{"compound": "butanal adsorbed on Si(100)-(2×1), with one OH and one H on each dimer, and every OH on the same side of the row", "system": "coverage 0.85 per nm², intact", "method": "r²SCAN+rVV10", "remark": "at best metastable, as a reacted form is lower in r2SCAN+rVV10", "d_min(H···O) for O-H···O hydrogen bonds donated by the surface [Å]": 1.73, "largest C-O bond length change, adsorbed minus free molecule [Å]": 0.010}
{"compound": "gaseous Zr(NHMe)4", "system": "name: tetrakis(methylamido)zirconium", "method": "B2GP-PLYP-D3(BJ)//ωB97X-D3(BJ)", "remark": "not checked against measurements; more diffuse functions might bind the anion more; the ion is at best metastable", "adiabatic electron affinity Eea [eV]": -0.55, "vertical electron detachment energy of the anion [eV]": 0.17}
{"compound": "reaction in which HF2⁻ cleaves the Sn–N bond of Sn(OH)3-NHSn(OH)3, a model fragment of an oxidised tin nitride surface, in an aqueous medium", "system": "3 further explicit waters, etchant at 1 mol/L, a path on which the metal first binds the new group", "method": "LC-ωPBE-D3(BJ)/SMD//B3LYP-D4", "remark": "this method missed its lab check; the metal has fewer neighbors than in many solids, so may react far more easily than its film; the metal may hold too few waters; ωB97M-V's barriers on metals are below measured ones; forms with a further bridge, which can be much lower, were left out", "ΔG‡ at 25 °C (maximum rise in G from the reactants or any prior minimum) [kJ/mol]": 60.6, "log10 of the Eyring rate constant per bond (s⁻¹) at 25 °C and 1 M etchant": 2.2}
{"compound": "O-deficient, Nd-doped monoclinic Hf0.5Zr0.5O2 (P21/c), 12.5% of cation sites holding Nd and 3.12% of O sites empty for charge neutrality", "system": "stress-free, one quasi-random Hf14Zr14Nd4O62 cell", "method": "HSE06", "remark": "not checked against measurements", "tr(ε∞)/3": 4.30}
{"compound": "amorphous multicomponent oxide with In, Ga and Zn cations in a mole ratio of 1:1:4", "system": "O atom (bonded to 2 In and 2 Zn; 3.27 Å from the defect) at an O vacancy (charge +2; the missing O was bonded to 2 In and 2 Zn; nearest metals Zn at 2.4 Å, In at 2.4 Å, In at 2.4 Å, Zn at 2.9 Å and Zn at 3.4 Å)", "method": "r2SCAN", "remark": "not checked against measurements; a learned potential made the glass; without the cell's charged background, about 0.2 eV higher per unit of positive charge; with the core hole its sign may differ", "O 1s binding energy shift in the initial-state approximation, relative to the O mean in the pristine film [eV]": 0.33, "initial-state O 1s core-level binding energy shift relative to the same atom in the defect-free structure [eV]": 0.19}
{"compound": "gas-phase abstraction TS connecting the reactants WF6 + SiCl3 to the products WF5 + SiCl3F", "system": "doublet path", "method": "ωB97X-D3(BJ)", "interatomic distance R(W-F) of the cleaving bond [Å]": 1.88, "MBO of the breaking W–F bond": 0.89, "length of the forming Si–F bond [Å]": 2.59, "Mayer bond order of the forming Si-F bond": 0.12}
{"compound": "gas-phase reaction MoO2Br2 + Si(NH2)4 → MoO2(NHSi(NH2)3)Br + HBr", "system": "second reactant: a molecular model of an amino group; surface modeled: silicon nitride", "method": "transition-state theory with Eckart tunneling on ωB97M-V//ωB97X-D3(BJ)", "remark": "not checked against measurements; the pair has a much lower bound form, so the molecule may stay on the site instead; another of the model's groups binds in the highest saddle, which may lie too low", "log10(k∞/k_coll) at 100 °C": -5.5, "log10(k∞/k_coll) at 200 °C": -5.7, "log10(k∞/k_coll) at 300 °C": -5.9, "log10(k∞/k_coll) at 400 °C": -6.0}
{"compound": "Y2B3C2", "space_group": "Cmmm", "system": "r2SCAN structure, axes a < c < b", "method": "PBEsol", "G/A (ballistic) across (111) [×10¹⁵ S/m²]": 0.523}
{"compound": "unsupported 5-cation-layer (111) slab cleaved from ferroelectric o-Hf0.5Zr0.5O2 (Pca21)", "system": "polar axis c, Hf and Zr in alternate planes, with 5 H2O taken up on each face per 45 Å² cell", "method": "r²SCAN+rVV10", "remark": "not checked against measurements", "average bond length in cation layer 1 from the positive polar surface [Å]": 2.129, "average bond length in cation layer 2 from the positive polar surface [Å]": 2.130, "average bond length in cation layer 3 from the positive polar surface [Å]": 2.130, "average bond length in cation layer 4 from the positive polar surface [Å]": 2.129, "average bond length in cation layer 5 from the positive polar surface [Å]": 2.135}
{"compound": "ordered Ge0.25Si0.75", "space_group": "P-4m2", "system": "vanadium-for-germanium substitution, an ordered alloy", "method": "r²SCAN with HSE06 band edges", "remark": "this method missed its lab check", "highest stable charge state [e]": 0.00, "minimum stable charge state [e]": -1}
{"compound": "the reaction cyclo[C(C)CCHCHCH]* → CCHCHCHCC* on Rh(211)", "method": "harmonic transition-state theory on optB88-vdW//rev-vdW-DF2", "remark": "the same calculation in rev-vdW-DF2 missed its lab check on barriers", "lg(k_fwd/s⁻¹) at 200 °C": 5.8, "lg(k_fwd/s⁻¹) at 300 °C": 7.2, "lg(k_fwd/s⁻¹) at 400 °C": 8.1, "log10 kb(300 °C) in s⁻¹, backward reaction": 2.9}
{"compound": "the Σ11 (7 7 10)/(1 1 14)[1-10] asymmetric tilt grain boundary in bcc Ta", "method": "PBEsol + Landauer transport", "remark": "the same calculation in r2SCAN missed its lab check; a lower structure may exist; may depend on the cell's size", "areal resistance [fΩ m²]": 0.769, "mean electron reflection probability for incidence from the (7 7 10) grain [%]": 57.4, "mean electron reflection probability for incidence from the (1 1 14) grain [%]": 58.4, "Landauer G/A [×10¹⁵ S/m²]": 0.7532}
{"compound": "cleavage of the Al-O bond in Al(OH)2(H2O)-OSi(OH)3 (a model cluster for Al silicate) by aqueous H3PO4", "system": "3 further explicit waters, etchant at 1 mol/L, a path on which the metal first binds the new group", "method": "PBE0-D3(BJ)/SMD//B3LYP-D4", "remark": "this method missed its lab check; includes the metal's uptake of water; the metal may hold too few waters; forms with a further bridge, which can be much lower, were left out", "G(INT3) − G(separated reactants) at 25 °C with the bond intact and a new non-water group bound to the metal [kJ/mol]": -20.8, "Gibbs free energy of the fourth transition state (Al-O bond cleavage) relative to the separated reactants at 25 °C [kJ/mol]": -13.5, "ΔGPC relative to isolated reactants (T = 25 °C) [kJ/mol]": -36.9}
{"compound": "melt-quenched amorphous InGaZnO4 (quench rate 270 K/ps)", "system": "O atom (bonded to 3 In; 2.77 Å from the defect) at an O vacancy holding two H (charge +2; as one H on metal and a hydroxyl; the missing O was bonded to 2 In and 2 Zn; nearest metals Zn at 1.7 Å, Zn at 1.9 Å, In at 2.9 Å, In at 3.4 Å and Ga at 3.5 Å)", "method": "HSE06 on r²SCAN geometries", "remark": "such values missed their lab check; a learned potential made the glass; includes a lasting rearrangement of the glass", "nuclear quadrupole coupling constant C_Q of ¹⁷O [MHz]": 6.89}
{"compound": "gallium-doped ZrO2 in the polar Pca2_1 phase, Ga on 6.25% of cation sites with compensating V_O on 1.56% of O sites", "system": "stress-free, one quasi-random Zr30Ga2O63 cell, uniform polarization reversal with the polar and spacer layers swapping roles", "method": "r²SCAN+rVV10", "remark": "this method missed its lab check; real films switch at far lower fields", "Ec (intrinsic, max. path slope, forward) [MV/cm]": 6.6, "intrinsic switching field from the maximum slope of the energy path, backward [MV/cm]": 3.4}
{"compound": "dissociation of adsorbed Al(C2H5)3I into Al(C2H5)3* and I* on Al-terminated Al3Ta(110)", "method": "harmonic transition-state theory on optB88-vdW//rev-vdW-DF2", "remark": "the same calculation in rev-vdW-DF2 missed its lab check on barriers; only an estimate, as no saddle converged", "lg(k_fwd/s⁻¹) at 200 °C": 9.7, "lg(k_fwd/s⁻¹) at 300 °C": 10.3, "lg(k_fwd/s⁻¹) at 400 °C": 10.7, "log10 of the reverse rate constant in s⁻¹ at 300 °C, per site at unit coverages": 8.9}